Calculated properties

Mo6SnS8 (R-3) by DFT (PBEsol) (remark: doubtful) -> density of states within about 0.4 eV of the Fermi level 0.496 states/eV per atom
rhombohedral lithium bismuthate (R-3, #148) by MACE-MPA-0 (machine-learned potential) -> formation energy -1.34 eV/atom
S phase (MgCuAl2) by WC -> density of states within about 0.2 eV of the Fermi level 0.276 states/eV per atom
LaAgF4 (R-3m) by DFT (PBEsol) (remark: doubtful) -> hole mass (harmonic mean over directions) 3.581 m_e
silver subfluoride (Ag2F) (P-3m1, #164), (11-20) face, 5.9 Å thick layer by DFT-LDA -> work function 5.10 eV
Ga2PAs (C2/m), (100) surface, 19.7 Å film by PBE+D3 (remark: doubtful: the gap is so narrow that the bands may be crossed or inverted) -> theoretical band gap 0.02 eV; vs experiment: bulk GaP0.5As0.5 (alloy, F-43m): band gap 2.05 eV
rhombohedral chromic chloride by r2SCAN meta-GGA (remark: doubtful) -> mean electron effective mass 2.70 m_e
trigonal Al3 Ga1 N2 P2 (P3m1, #156) by WC (remark: doubtful: it includes the strain energy of another functional's geometry) -> energy of mixing from Al2NP and Ga2NP in the P3m1 structure 21.87 meV/atom
monoclinic Na1 Sb1 (P21/c, #14) by PET-MAD-S 1.6+D3(BJ) (machine-learned potential) -> formation energy -0.45 eV/atom; vs experiment: formation enthalpy -15.8 kcal/mol (monoclinic, 298 K)
tetragonal Ni1 Si2 Ti1 (P4/mmm, #123), neutral Si vacancy, calculated in a cell of 32 atoms by DFT (PBE) -> density of states within about 0.4 eV of the Fermi level 0.528 states/eV per atom
orthorhombic Ga2 In1 N3 (Cmc21, #36) by DFT (PBEsol) -> formation energy -0.41 eV/atom
monoclinic ordered MnS0.5Se0.5 (C2/m, #12), P on the Se site, +3.6% biaxial strain in the (11-20) plane (cubic {110}), 1 in 9 substituted by DFT (PBEsol) (remark: not the ground state) -> density of states within about 0.4 eV of the Fermi level 0.593 states/eV per atom, spin polarisation near the Fermi level -15.60 %, net spin moment of the cell 77.03 μB, largest spin moment on one atom 3.892 μB
rutile-type tungsten(IV) oxide, (100) face, 12.5 Å thick layer by DFT (PBE) -> surface energy 1.47 J/m2
rhombohedral Al1 In1 O3 (R32, #155), neutral In vacancy, relative to the pure elements, supercell of 40 atoms by SevenNet-l3i5 (machine-learned potential) -> formation energy 6.68 eV
Mg4GaBi (R-3m) by DFT (PBE) -> density of states within about 0.4 eV of the Fermi level 0.176 states/eV per atom
bcc elemental iron (Im-3m, #229), (111) face, 4.8 Å thick layer by RPBE -> density of states within about 0.2 eV of the Fermi level 1.367 states/eV per atom, spin polarisation near the Fermi level -11.19 %, largest spin moment on one atom 2.760 μB